LDA (VWN) gives PdCuIn (P-6m2) (on the lattice of AgCuIn) a N(E) within ~0.4 eV of EF of 0.370 states/eV per atom.
PBEsol predicts that Y2BiTe (P4/mmm) has a N(E) within ~0.4 eV of EF of 0.397 states/eV per atom and a ΔE relative to the R-3m configuration of -4.624 meV atom⁻¹.
PBEsol gives MoZn12 (Im-3) a N(E) within ~0.4 eV of EF of 0.320 states/eV per atom.
r²SCAN gives cubic perovskite BaBiO3 (at 1.5 GPa) (remark: doubtful: the cells may differ in a second way, such as a distortion that only some of them made, so their differences needn't come from the stated change) a N(E) within ~0.4 eV of EF of 0.131 states/eV per atom.
SG4 gives Sn4Zn2S3Se3 (C2/m) (at 6 GPa) a N(E) within ~0.4 eV of EF of 0.194 states/eV per atom.
r²SCAN gives CuIn4MnSe8 (R3m) a N(E) within ~0.4 eV of EF of 0.190 states/eV per atom, a spin polarization around the Fermi energy of 75.90 % and a largest atomic spin magnetic moment of 4.206 μB.
r²SCAN predicts that CuAsTe (Pbcn) (on the lattice of CuAsSe) has a N(E) within ~0.4 eV of EF of 0.221 states/eV per atom.
r²SCAN gives Co3Au3In2 (Pm) a N(E) within ~0.4 eV of EF of 0.463 states/eV per atom and a largest atomic spin magnetic moment of 1.909 μB.